DFT results

Crystal, System, Functional, Remark, Mean ICOHP of the intact back bonds to Zr before the modification (surface O bonded to 1 H of the added atoms) [eV], Mean ICOHP of the intact back bonds to Zr after the modification (surface O bonded to 1 H of the added atoms) [eV]
"hydroxylated monoclinic ZrO2(001) with 7.5×10¹⁴ bridging OH/cm², after adsorbing 0.9×10¹⁴ HF/cm²", in-plane supercell area: 1.07 nm2, r²SCAN+rVV10, from a provisional projection, -6.25, -3.72